Calculated properties

r²SCAN+rVV10 run on NiCl2(10-14), top Ni atom (originally bonded to 5 Cl) carrying 1 CNCH3, 1.44 nm² cell finished: Bader charge of the Ni atom = 1.12 e, total Bader charge of the ligands = 0.11 e, outward displacement of the Ni atom = 0.28 Å, length of the Ni atom's shortest bond to the surface = 2.37 Å, number of the Ni atom's remaining bonds to the surface = 5